When a Ta atom (in C6H18N3Ta; bonded to 3 N, and to O of the surface) of the adsorbed product of the step O-Ta(NMe2)4* + H → O-Ta(NMe2)3* + HNMe2 (earlier: Ta(NMe2)5 binds at O-H and loses NMe2 as HNMe2) on α-cristobalite SiO2(101) surface with 4.9 single silanol groups per nm² (at a coverage of 0.61/nm²) is calculated with HSE06 ΔSCF on r²SCAN+rVV10 geometries (remark: not checked against measurements; the product may have lower forms; about the mean of a spin-split line; less sure for a transition metal in a compound), the Ta 4f7/2 core-level binding-energy shift relative to Ta with 5 N neighbours in gaseous PDMAT is 0.23 eV.